First-principles data

We ran dielectric-dependent range-separated hybrid r2SCAN on 1T-HfS2 (monolayer, free-standing), defect: V_S and found that its thermodynamically stable charge state with the Fermi level at mid-gap is 2 e, its most positive stable charge state is 2 e and its minimum stable charge state is 0.00 e.
When free-standing 2H-WTe2 monolayer with Nb at the W site is calculated with rev-vdW-DF2, the thermodynamically stable charge state with the Fermi level at mid-gap is -1 e.
We ran HSE06 on free-standing 2H-WS2 monolayer with In at the S site and found that its thermodynamically stable charge state with the Fermi level at mid-gap is 0.00 e, its most positive stable charge state is 1 e and its minimum stable charge state is -1 e.
When Nb_Mo–H_ad complex in free-standing monolayer 2H-MoS2 is calculated with HSE06, the thermodynamically stable charge state with the Fermi level at mid-gap is 0.00 e and the only stable charge state q is 0.00 e.
When intralayer interstitial Si in free-standing monolayer WSe2 (2H phase) is calculated with r2SCAN+rVV10, the thermodynamically stable charge state with the Fermi level at mid-gap is 0.00 e.
When an adatom of O on free-standing monolayer SnS (puckered) is calculated with HSE06, the thermodynamically stable charge state with the Fermi level at mid-gap is 0.00 e, the most positive stable charge state is 2 e and the minimum stable charge state is -2 e.
When a vacancy of S beside a vacancy of S in the same plane in free-standing monolayer MoSSe (Janus 2H) is calculated with rev-vdW-DF2, the thermodynamically stable charge state with the Fermi level at mid-gap is 0.00 e.
When Ti on Mo's site beside an adatom of H in free-standing monolayer 2H-MoSe2 is calculated with rev-vdW-DF2, the thermodynamically stable charge state with the Fermi level at mid-gap is -1 e.
When S_Se point defect in suspended monolayer 1T-PtSe2 is calculated with rev-vdW-DF2, the thermodynamically stable charge state with the Fermi level at mid-gap is 0.00 e.
When Ti_N in free-standing monolayer h-BN is calculated with HSE06, the thermodynamically stable charge state with the Fermi level at mid-gap is 0.00 e, the most positive stable charge state is 1 e and the minimum stable charge state is -1 e.
We ran dielectric-dependent range-separated hybrid r2SCAN on In_Sn point defect in suspended monolayer 1T-SnSe2 and found that its thermodynamically stable charge state with the Fermi level at mid-gap is -1 e, its most positive stable charge state is 1 e and its minimum stable charge state is -1 e.
When an adatom of H on free-standing monolayer MoSi2N4 is calculated with dielectric-dependent range-separated hybrid r2SCAN, the thermodynamically stable charge state with the Fermi level at mid-gap is 1 e, the most positive stable charge state is 1 e and the minimum stable charge state is -1 e.